According to DFT (PBEsol), Ba₂Ta₃O₈ (No. 12) (cell parameters taken from Ba₂Ru₃O₈) has a theoretical band gap of 0.00 eV.
According to DFT (PBEsol), MgAl₂P₂ (No. 194) (cell parameters taken from MgIn₂P₂) has a theoretical band gap of 0.00 eV.
At the DFT-LDA level, Mo₃Pt₂NiSi₃ (No. 156) shows a theoretical band gap of 0.00 eV.
At the GW (G₀W₀@PBEsol) level, AlB2 (P6/mmm) (+2% uniaxial strain along [1-100]) shows a theoretical band gap of 0.00 eV.
At the SCAN level, Cu₃Sn (No. 194) shows a theoretical band gap of 0.00 eV. Experimentally, Cu3Sn (phase not stated) has a band gap of 0 eV (a metal, no gap).
According to HSE12, Li3AsSSe3 (Cc) has a theoretical band gap of 0.00 eV.
At the HSE06 hybrid DFT level, CdGeO₃ (No. 167) (cell parameters taken from ZnGeO₃) shows a theoretical band gap of 3.87 eV.
According to r2SCAN meta-GGA, ordered Ca₀.₅Ba₀.₅InCl₃ (No. 146) (cell parameters taken from CaIn₂PbCl₆) has a theoretical band gap of 3.82 eV.
According to DFT (PBEsol), PuF₃ (No. 194) (uniaxial [11-20] strain of +2.4%) (remark: doubtful: the gap is so narrow that the bands may be crossed or inverted) has a theoretical band gap of 0.07 eV.
At the mBJ level, YBiO₄ (No. 141) ((001) plane strained biaxially by -0.8%) shows a theoretical band gap of 2.30 eV.
At the HSE06 hybrid DFT level, FeI₃ (No. 148) shows a theoretical band gap of 1.48 eV.
According to HSE06 hybrid DFT, scheelite-type YVO₄ ((100) plane strained biaxially by +2.4%) has a theoretical band gap of 4.44 eV. In experiments on unstrained YVO4 (I41/amd), the optical gap is 4.0 eV (absorption edge, approximate).
At the DFT (PBEsol) level, Ni₂Ge (No. 129) ((001) in-plane biaxial strain of +2%, no out-of-plane cell relaxation) shows a theoretical band gap of 0.00 eV.
According to DFT (PBEsol), ordered BeSe₀.₅S₀.₅ (No. 115) has a theoretical band gap of 2.29 eV.
According to r2SCAN meta-GGA, AuSbS (No. 12) has a theoretical band gap of 0.00 eV.
At the HSE06 hybrid DFT level, CaPtPd₂ (No. 123) shows a theoretical band gap of 0.00 eV.
According to HSE06 hybrid DFT, BaNaNiF₆ (No. 5) has a theoretical band gap of 2.80 eV.
At the HSE06+D3 level, GeBrF₃ (No. 36) (under an applied pressure of 3 GPa) shows a theoretical band gap of 5.17 eV.
According to DFT (PBEsol), Cu4BeZnGe2Se6Te2 (Pm) (-1.6% biaxial strain in the (001) plane) has a theoretical band gap of 0.00 eV.
At the HSE06 hybrid DFT level, spinel Ni₂GeO₄ (uniaxial [110] strain of -3%) shows a theoretical band gap of 3.88 eV.
At the DFT (PBEsol) level, Ti₂VNi₃ (No. 166) (cell parameters taken from Zr₂VNi₃) shows a theoretical band gap of 0.00 eV.
At the optB88-vdW level, Sc₄Sb₂PS (No. 123) shows a theoretical band gap of 0.00 eV.
According to SCAN0, high-pressure clinoenstatite (MgSiO₃) (No. 15) (+3.6% shear deformation between [001] and [010]) has a theoretical band gap of 7.81 eV. When unstrained MgSiO3 (enstatite, Pbca) is measured, the band gap is 8.8 eV (300 K, normal-incidence specular reflectance).
According to DFT (PBEsol), In₂AlN₂Sb (No. 156) has a theoretical band gap of 0.00 eV.